Crystal, Space group, Functional, Result
C15H12ClN3O4, Cc, r2SCAN+rVV10, mean Bader basin volume (C) 9.5 Å³; mean Bader basin volume (H) 5.7 Å³; mean Bader basin volume (O) 16.1 Å³; mean Bader basin volume (N) 11.5 Å³; mean Bader basin volume (Cl) 28.8 Å³
Ca3ScSe4, No. 65, r²SCAN, mean Bader basin volume (Ca) 13.6 Å³; mean Bader basin volume (Sc) 12.3 Å³; mean Bader basin volume (Se) 35.4 Å³
Al16Rh3, No. 68, r²SCAN, mean Bader basin volume (Rh) 36.6 Å³; mean Bader basin volume (Al) 12.7 Å³
MnO3Se, No. 14, r2SCAN+U, mean Bader basin volume (Mn) 11.0 Å³; mean Bader basin volume (Se) 17.3 Å³; mean Bader basin volume (O) 15.5 Å³
HfTi2Ni2Pd2As4, Pm, r²SCAN, mean Bader basin volume (Hf) 13.2 Å³; mean Bader basin volume (Ti) 10.5 Å³; mean Bader basin volume (Ni) 12.7 Å³; mean Bader basin volume (Pd) 18.3 Å³; mean Bader basin volume (As) 20.2 Å³
CaInPtSn, No. 12, r²SCAN, mean Bader basin volume (Ca) 14.2 Å³; mean Bader basin volume (Pt) 27.4 Å³; mean Bader basin volume (In) 24.2 Å³; mean Bader basin volume (Sn) 24.7 Å³
Ga7Zn5, No. 12, r²SCAN, mean Bader basin volume (Zn) 14.9 Å³; mean Bader basin volume (Ga) 17.1 Å³
La6Ni2Rh, No. 14, r²SCAN, mean Bader basin volume (La) 30.4 Å³; mean Bader basin volume (Ni) 28.1 Å³; mean Bader basin volume (Rh) 29.3 Å³
LaNpSn6, No. 123, r²SCAN, mean Bader basin volume (La) 22.8 Å³; mean Bader basin volume (Np) 23.2 Å³; mean Bader basin volume (Sn) 28.0 Å³
CdP2Rb2S6, No. 14, r2SCAN+rVV10, mean Bader basin volume (Rb) 28.4 Å³; mean Bader basin volume (Cd) 17.2 Å³; mean Bader basin volume (P) 10.7 Å³; mean Bader basin volume (S) 31.8 Å³
BaGePt2Si, No. 129, r²SCAN, mean Bader basin volume (Ba) 22.6 Å³; mean Bader basin volume (Pt) 23.8 Å³; mean Bader basin volume (Ge) 16.7 Å³; mean Bader basin volume (Si) 13.9 Å³
Sc3NiPt2In3, P-62m, r²SCAN, mean Bader basin volume (Sc) 11.1 Å³; mean Bader basin volume (Ni) 16.6 Å³; mean Bader basin volume (Pt) 27.2 Å³; mean Bader basin volume (In) 21.1 Å³
F8GeZn3, No. 8, r²SCAN, mean Bader basin volume (Zn) 9.9 Å³; mean Bader basin volume (Ge) 18.9 Å³; mean Bader basin volume (F) 15.6 Å³
BaMgO8V2Zn, No. 45, r²SCAN, mean Bader basin volume (Ba) 22.7 Å³; mean Bader basin volume (Mg) 4.7 Å³; mean Bader basin volume (Zn) 8.6 Å³; mean Bader basin volume (V) 7.4 Å³; mean Bader basin volume (O) 14.0 Å³
CrF5K2, No. 62, r2SCAN+U, mean Bader basin volume (K) 18.7 Å³; mean Bader basin volume (Cr) 7.4 Å³; mean Bader basin volume (F) 14.6 Å³
CrAlP, I4mm, r²SCAN, mean Bader basin volume (Cr) 13.0 Å³; mean Bader basin volume (Al) 6.2 Å³; mean Bader basin volume (P) 17.4 Å³